Calculated properties

Calculations on the Si_Ga–Al_Ga center in hexagonal GaN (charge state +1, Cs symmetry) with PBEsol at r2SCAN's lattice (remark: further local modes may be missing) yield a mean distance from Si to 4 N neighbours (for the defect's Si) of 1.791 Å and a mean distance from Al to 4 N neighbours (for the defect's Al) of 1.911 Å.